{"formula": "rutile TiO2", "sg": "P42/mnm", "case": "Re on Ti's site, charge 0, spin 3/2, about D2h symmetry, nucleus: Ti with 6 O at 1.93 to 1.99 Å, 3.57 Å from the atom with the most spin, mean of 4 alike", "xc": "PBEsol on HSE06 geometries", "remark": "hardly checked against measurements for such a metal; the orbital term is left out, and may be large", "⁴⁷Ti anisotropic hyperfine coupling b (A∥ = a + 2b) [MHz]": -0.31}